AlRuCoTi in F-43m, No. 216 by r²SCAN => rms vibrational amplitude of titanium along a single axis at T = 0 K 0.038 Å, rms vibrational amplitude of cobalt along a single axis at T = 0 K 0.037 Å, rms vibrational amplitude of ruthenium along a single axis at T = 0 K 0.030 Å, rms vibrational amplitude of aluminum along a single axis at T = 0 K 0.045 Å
ThPdIn in P-62m by r²SCAN => rms vibrational amplitude of thorium along a single axis at T = 0 K 0.031 Å, rms vibrational amplitude of palladium along a single axis at T = 0 K 0.041 Å, rms vibrational amplitude of indium along a single axis at T = 0 K 0.037 Å
SrAg2RuF8 in P2/m by r²SCAN => rms vibrational amplitude of silver along a single axis at T = 0 K 0.049 Å, rms vibrational amplitude of strontium along a single axis at T = 0 K 0.045 Å, rms vibrational amplitude of ruthenium along a single axis at T = 0 K 0.036 Å, rms vibrational amplitude of fluorine along a single axis at T = 0 K 0.068 Å
GaVO3 in Cmcm by r2SCAN+U => rms vibrational amplitude of gallium along a single axis at T = 0 K 0.036 Å, rms vibrational amplitude of vanadium along a single axis at T = 0 K 0.036 Å, rms vibrational amplitude of oxygen along a single axis at T = 0 K 0.051 Å